Simulation summary

| Compound | Symmetry | Functional | Remark | Result |
|---|---|---|---|---|
| CeLaSi | I4/mmm | DFT (r2SCAN) | - | absorption cross section per unit volume of a small sphere in water from 400 to 700 nm 17 μm²/μm³; absorption cross section per unit volume of a small sphere in water from 700 to 1350 nm 5.2 μm²/μm³ |
| SnSO4 | P21/c | r²SCAN + spin-orbit coupling | - | magnitude of the valence-band spin splitting 0.00 meV; valence-band spin-splitting strength αv 0.00 eV Å; magnitude of the conduction-band spin splitting 0.00 meV; k-linear conduction-band spin-splitting coefficient 0.00 eV Å |
| SnIn2Mg5 | I4/mmm | DFT (r2SCAN) | - | ρ × λ (worst axis) 14.9 ×10⁻¹⁶ Ω m² |
| AgBa2N | Cmcm | r²SCAN+rVV10 | - | Ba 5p orbital occupancy per atom 5.9; centroid of the occupied Ba 5p PDOS (EF = 0) -13.21 eV; Ag 4d orbital occupancy per atom 9.9; centroid of the occupied Ag 4d PDOS (EF = 0) -4.68 eV; N 2p orbital occupancy per atom 4.7; centroid of the occupied N 2p PDOS (EF = 0) -1.31 eV |
| C12H10AgN5O3 | P-1 | r²SCAN+rVV10 shifted to the HSE06 gap | - | n∞ 1.82; electronic part of the relative permittivity (εel) 3.32; refractive index at a wavelength of 589 nm 1.87; double refraction at long wavelengths 0.288; double refraction for 589 nm light 0.322; reciprocal dispersive power 22 |
| CuPd6Fe | P4/mmm | DFT (r2SCAN) | - | plasma energy 5.68 eV; rms Fermi velocity ⟨v_F²⟩^(1/2) 4.54 ×10⁵ m/s; ρ·λ 8.85 ×10⁻¹⁶ Ω m²; ωp,min 5.58 eV; ωp,max 5.72 eV; product of resistivity and electron mean free path along the most favourable axis 8.58 ×10⁻¹⁶ Ω m² |
| SrPd2Sb2 | P21/m | DFT (r2SCAN) | - | R at λ = 450 nm 21 %; R at λ = 550 nm 52 %; R at λ = 633 nm 61 %; R at λ = 650 nm 62 % |
| orthorhombic Ca2Ge | - | DFT (r2SCAN) | - | Ge 4s orbital occupancy per atom 1.7; occupied Ge 4s band center relative to the valence band maximum -7.53 eV; Ge 4p orbital occupancy per atom 4.5; occupied Ge 4p band center relative to the valence band maximum -1.22 eV |
| Ti2AgLa5O7S5 | Pnma | DFT (r2SCAN) | - | band gap pressure coefficient 9.3 meV/GPa; computed ∂Eg/∂(ln V) -0.85 eV; computed rate of change of the minimum vertical gap with the natural logarithm of volume -0.85 eV; bulk modulus (K) 92.0 GPa |
| InBa2O | Cmcm | r²SCAN+rVV10 | - | ρ × λ (worst axis) 236 ×10⁻¹⁶ Ω m² |
| Sr5Ca4Mg2 | Pbam | DFT (r2SCAN) | - | E_f 0.0 eV/atom |
| AuPd4Y5 | P4/mmm | DFT (r2SCAN) | - | ρ × λ (worst axis) 11.6 ×10⁻¹⁶ Ω m² |
| Ni5Te | P-62m | DFT (r2SCAN) | metallic, and in good metals electrons carry most of the heat | B/G 2.95; longitudinal speed of sound 5.19 km/s; shear wave velocity 2.51 km/s; average speed of sound 2.82 km/s; Debye temperature θD 367 K; κL,min 1.1 W/m-K |
| GaZnAg2 | Fm-3m | DFT (r2SCAN) | - | mean Bader charge on silver atoms -0.27 e; mean Bader charge on zinc atoms 0.34 e; mean Bader charge on gallium atoms 0.20 e |
| PuZrB4 | P6/mmm | DFT (r2SCAN) | - | real part of the relative permittivity at 633 nm 4.2; ε2 at 633 nm 21 |
| YbBr2 | Pnnm | r²SCAN+rVV10 | - | electron DOS effective mass 0.55 m0; Nc at 300 K 1e+19 per cm³; energy difference between the first and second conduction bands 0.00 eV; hole effective mass mh* 48 m0; m*_DOS,h 38 m0; Nv at 300 K 5.8e+21 per cm³ |
| AgHg2RhF8 | P2/m | r²SCAN+rVV10 | - | me* 0.59 m0 |
| C15H10F6S2 | P-1 | r²SCAN + spin-orbit coupling | - | magnitude of the valence-band spin splitting 0.00 meV; valence-band spin-splitting strength αv 0.00 eV Å; magnitude of the conduction-band spin splitting 0.00 meV; k-linear conduction-band spin-splitting coefficient 0.00 eV Å |
| C6H6BrCdNO3 | P-1 | r²SCAN+rVV10 | - | NN H–O separation 0.97 Å; NN H–C separation 1.08 Å; NN C–O separation 1.25 Å; NN N–C separation 1.33 Å; C–C nearest-neighbor distance 1.39 Å; NN N–Cd separation 2.28 Å |
| HfNa3F8 | Cmcm | DFT (r2SCAN) | - | hull distance 52 meV per atom; E_coh per atom 4.59 eV/atom; D_calc 3.61 g/cm^3; DFT+SOC formation energy -3.201 eV/atom |
| CaK2I2Br2 | Immm | r²SCAN+rVV10 | - | mean atomic volume 36 Å3/atom |
| FeNbSb half-Heusler | - | r²SCAN shifted to the HSE06 gap | - | direct absorption coefficient at 589 nm 0.00 per μm; theoretical maximum power conversion efficiency of a 0.5 μm thick solar cell from direct absorption 9.7 % |
| BiCa4PO | I4mm | r²SCAN shifted to the HSE06 gap | - | ordinary-ray index of refraction at a wavelength of 589 nm 3.24; RI at 589 nm (along c) 3.00 |
| AuPd5As | P4/mmm | DFT (r2SCAN) | - | R at λ = 450 nm 52 %; R at λ = 550 nm 55 %; R at λ = 633 nm 58 %; R at λ = 650 nm 58 % |
| NdBaNaSi3O9 | P212121 | DFT (r2SCAN) | - | Ba NQCC (absolute value) 46.4 MHz; highest zero-field quadrupole resonance frequency of the Ba nuclei 25.0 MHz |
| IrZr10Sb5 | I422 | DFT (r2SCAN) | - | G-modulus 56.6 GPa; E 148 GPa; Poisson's ratio (μ) 0.30; D_calc 8.17 g/cm^3; bulk modulus (K) 123 GPa; elastic anisotropy index Aᵁ 0.53 |
| TiCrYO5 | Pbam | r²SCAN+U | - | bulk modulus B 176 GPa |
| KPuO5As | C2/c | DFT (r2SCAN) | - | Nv at 300 K 9.2e+20 per cm³; E(VB) − E(VB−1) in the spin channel of the valence-band maximum 0.21 eV; absolute VBM↑–VBM↓ separation 1.73 eV |
| UGeCl6 | R-3 | r²SCAN+U shifted to the HSE06 gap | - | n∞ 1.98; electronic part of the relative permittivity (εel) 3.92; refractive index at a wavelength of 589 nm 2.06; double refraction at long wavelengths 0.016; double refraction for 589 nm light 0.018; direct absorption edge (α = 1 μm⁻¹) 2.77 eV |
| C5H11F4N2P | P-1 | r²SCAN+rVV10 | - | C 2p orbital occupancy per atom 2.9; occupied C 2p band center relative to the valence band maximum -5.35 eV; H 1s orbital occupancy per atom 0.7; occupied H 1s band center relative to the valence band maximum -5.10 eV; P 3p orbital occupancy per atom 1.5; occupied P 3p band center relative to the valence band maximum -7.31 eV |
| CrCu2YSr2O8 | P4/mmm | r²SCAN+U | - | mean atomic volume 12 Å3/atom |
| Gd5O10Te2Cl3 | C2/m | DFT (r2SCAN) | - | total magnetic moment per atom 0.0 Bohr magnetons per atom |